DFT results

r2SCAN+rVV10 predicts that the etch step (*O)2SiF2 + HCl(g) → (*O)SiClF2 + *OH (HCl breaking the Si-O back bond) on hydroxylated α-quartz SiO2(0001) surface with a geminal silanol density of 9.7 OH/nm² (1.44 nm² cell) (remark: this method missed its lab check on barriers; a higher saddle may lie on the way; the saddle covers only a later part of the step; the saddle covers only part of the step) has an E_a,rev of 0.46 eV.
ωB97M-V//ωB97X-D3(BJ) gives the gas-phase protolysis Ga(CH3)3 + N2H4 → Ga(NH2NH)(CH3)2 + CH4 a 298 K reaction enthalpy of -65.4 kJ mol⁻¹, a ΔG_r at 1 bar and 100 °C of -56.6 kJ mol⁻¹, a ΔG_r at 1 bar and 200 °C of -54.6 kJ mol⁻¹, a ΔG_r at 1 bar and 300 °C of -52.6 kJ mol⁻¹ and a ΔG_r at 1 bar and 400 °C of -50.7 kJ mol⁻¹.
B3LYP-D4/C-PCM with no outer waters gives [Au(C3H4N2)(OH)] in water (linear, singlet, ligand bound by 1 ring N, protonated at ring N; ligand, in any protonation state: imidazole) a N–H bond length for the most positively charged H of 1.019 Å, a vibrational ZPE of 225.2 kJ mol⁻¹ and a ligancy of Au of 2.
HSE06 on r2SCAN geometries gives a Zn atom (neighbours O at 1.86, 1.90 and 2.11 Å; nearest metal Ga at 2.75 Å; 2.11 Å from the defect) at an O vacancy (charge +1; the missing O was bonded to 2 Ga and 1 Zn; nearest metals Ga at 1.8 Å, Ga at 1.8 Å, Zn at 2.1 Å, Zn at 2.9 Å and Zn at 3.6 Å) in low-density a-InGaZnO4 model with ρ = 5.24 g·cm⁻³ (remark: not checked against measurements; a learned potential made the glass; the structure isn't a minimum in HSE06; the isotropic part lacks core polarization; this form is never the stable one in HSE06) an a_iso(⁶⁷Zn) of 24.9 MHz, a smallest-magnitude principal component of the zinc-67 hyperfine interaction of 15.6 MHz, a principal value of A(⁶⁷Zn) with the second-largest magnitude of 19.6 MHz and a largest-magnitude principal value of the ⁶⁷Zn hyperfine tensor of 39.5 MHz.
r2SCAN with a full core hole predicts that an O atom (neighbours Zn at 2.10 Å (which has 6 O), In at 2.11 Å (6 O), In at 2.20 Å (5 O), In at 2.28 Å (6 O)) in non-crystalline In–Ga–Zn oxide with [In]:[Ga]:[Zn] = 2:1:2 (defect-free, quenched sample 4, 1 eV broadening, energy scale calibrated to ZnO's measured peak) (remark: such values missed their lab check; a learned potential made the glass) has a photon energy of the 5th of 5 absorption maxima at the oxygen K edge of 546.5 eV.
r2SCAN+rVV10 predicts that Au_4/Si(100)-p(2×2), clean, asymmetric dimers (unreacted with the surface) (remark: this method missed its lab check; may include a change of the surface itself; rests on an intact structure that is metastable against reacting with the surface) has an energy of the heaped or upright form less the flat-lying form of 0.80 eV.
r2SCAN + T-matrix and Boltzmann transport predicts that the point defect In_C in 3C-SiC (charge +2, 3 unpaired electrons, no free-carrier scattering) (remark: this method missed its lab check on dopants that give free carriers; the defect's scattering is probably a little low; leaves out scattering by the defect's spin or reorientation; may not be converged in the phonon mesh) has a defect concentration for a 10% reduction in lattice thermal conductivity at room temperature of 3e+18 cm⁻³ and a defect concentration for a 50% reduction in lattice thermal conductivity at room temperature of 4.6e+19 cm⁻³.
LDA gives wz-GaN:Ca,Si with 25% Ca and 25% Si as percentages of all cation sites (stress-free, one quasi-random Ga24Ca12Si12N48 cell) (remark: not checked against measurements) a cell parameter a of 3.250 Å and a c lattice parameter of 5.133 Å.
r²SCAN predicts that the point defect C_O in monoclinic HfO2 (P21/c, no. 14) (charge +4, on the O site with 3 Hf at 2.04 to 2.14 Å) has a Bader charge of one O atom 2.8 Å from the defect center of -1.31 e, a Bader charge of one Hf atom 2.9 Å from the defect center of 2.60 e, a 2-atom average of the O net atomic charge (Bader) at 2.9 Å from the defect center of -1.32 e, a Bader charge of one Hf atom 3.2 Å from the defect center of 2.61 e, a Bader charge of one O atom 3.2 Å from the defect center of -1.35 e and a Bader charge of one O atom 3.6 Å from the defect center of -1.33 e.
RPBE gives magnesium segregated at the Mo(001)∥TiN(001) coincidence interface (one solute atom per 0.79 nm², matched at 8:9 surface cells, rotated by 45°, TiN strained by -0.7% and -0.7%) (remark: the same calculation in r2SCAN missed its lab check; an idealized interface, with no sites tried inside the TiN) a solute-induced change in the work of separation per solute atom in the Rice-Wang model, solute on the TiN side after fracture (negative = embrittling) of 1.09 eV.
optB88-vdW//rev-vdW-DF2 predicts that the reaction Co(acac)3(g) + 9/2 SiH2I2(g) → CoSi2(s) + 5/2 SiI2(g) + 9/2 C2H2(g) + 6 CO(g) + 21/2 H2(g) + 4 I(g) (acac: acetylacetonate) (remark: this method missed its lab check, putting depositions too far uphill) has an electronic energy of reaction of 29.09 eV, a Gibbs reaction energy at 200 °C, all gases at 1 bar each of 12.26 eV, a Gibbs reaction energy at 300 °C, all gases at 1 bar each of 9.24 eV and a Gibbs reaction energy at 400 °C, all gases at 1 bar each of 6.21 eV.
PBEsol at r2SCAN's lattice gives the Ge_Si–Si_N pair in β-Si3N4 (charge +3, Cs symmetry, local vibrational mode: the 3rd highest of 4, mostly of atoms other than the defect's Si, in a phonon gap) (remark: its lab check passed, but had no case like this; may lie within the host's longitudinal optical band) a harmonic vibrational frequency of 768 1/cm.